Al3MgGeN5 (P21) by DFT (PBEsol) → density 3.76 g/cm3, ΔE vs. competing phases 11 meV/atom
Al3Ni2Ge (Pn-3m) by r2SCAN meta-GGA → density 5.08 g/cm3, ΔE vs. competing phases 97 meV/atom, cohesive energy of the solid 4.43 eV atom⁻¹, N(EF) 0.39 per eV per atom
Cu3Ge2Si3P6 (I-43m) by r2SCAN meta-GGA → density 4.22 g/cm3, ΔE vs. competing phases 74 meV/atom, cohesive energy of the solid 3.98 eV atom⁻¹
Co10FeB3 (Fm-3m) by r2SCAN meta-GGA → density 8.13 g/cm3, ΔE vs. competing phases 71 meV/atom, cohesive energy of the solid 5.12 eV atom⁻¹, N(EF) 0.95 per eV per atom
In3As2P (P3m1) by r²SCAN+rVV10 → density 5.34 g/cm3, ΔE vs. competing phases 5 meV/atom, cohesive energy of the solid 3.29 eV atom⁻¹
AlBSe3 (Cc) by r²SCAN+D4 → density 4.37 g/cm3, ΔE vs. competing phases 102 meV/atom
W2Cd2K2Te4I3Cl3 (R3) by r²SCAN+rVV10 → density 5.69 g/cm3, cohesive energy of the solid 3.34 eV atom⁻¹
WS4 (Ibam) by r²SCAN+rVV10 → density 5.03 g/cm3, ΔE vs. competing phases 346 meV/atom, cohesive energy of the solid 4.34 eV atom⁻¹, N(EF) 0.42 per eV per atom
Zn3HgPt4 (Pmmm) by r2SCAN meta-GGA → density 16.17 g/cm3, ΔE vs. competing phases 47 meV/atom, cohesive energy of the solid 3.89 eV atom⁻¹, N(EF) 0.24 per eV per atom
scandium monoselenide (P63/mmc) by r2SCAN meta-GGA → density 4.98 g/cm3, ΔE vs. competing phases 26 meV/atom, cohesive energy of the solid 5.09 eV atom⁻¹, N(EF) 0.58 per eV per atom
RhOs3SrB4 (P2) by r2SCAN meta-GGA → density 11.54 g/cm3, ΔE vs. competing phases 35 meV/atom, cohesive energy of the solid 6.58 eV atom⁻¹, N(EF) 0.48 per eV per atom
SnIn2Te3 (Immm) by r²SCAN+rVV10 → density 6.65 g/cm3, ΔE vs. competing phases 46 meV/atom, cohesive energy of the solid 3.03 eV atom⁻¹, N(EF) 0.47 per eV per atom